DFT results

At the r2SCAN+U shifted to the HSE06 gap level, calcite-type iron borate shows an optical absorption edge at 1 μm⁻¹ (direct transitions only) of 3.73 eV, a theoretical absorption onset energy minus bandgap of 0.06 eV, an optical absorption edge at 10 μm⁻¹ (direct transitions only) of 3.92 eV, a linear absorption coefficient (direct transitions, 589 nm) of 0.00 per μm and a maximum theoretical PV efficiency for a 0.5-micrometer-thick absorber (direct absorption only) of 0.5 %.
According to r2SCAN+rVV10, Pt₂Bi₂Te in P2₁/m, monoclinic has an interband contribution to ε2 at 3 eV of 15 and an interband contribution to ε2 at 5 eV of 7.0.
At the r2SCAN shifted to the HSE06 gap level, MnRhVSe₄ in P1, triclinic shows a theoretical absorption onset energy minus bandgap of 0.03 eV, an optical absorption edge at 10 μm⁻¹ (direct transitions only) of 1.21 eV, a linear absorption coefficient (direct transitions, 589 nm) of 35 per μm and a maximum theoretical PV efficiency for a 0.5-micrometer-thick absorber (direct absorption only) of 30.0 %.
According to r²SCAN, Y₄FeGa in P1̄, triclinic (remark: metallic, and in good metals electrons carry most of the heat) has a ratio of bulk to shear moduli (K/G) of 2.51, a vl of 3.81 km/s, a transverse sound velocity of 1.94 km/s, a mean sound speed of 2.17 km/s, a θ_Debye of 218 K and a lower limit of lattice thermal conductivity of 0.48 W m-1 K-1.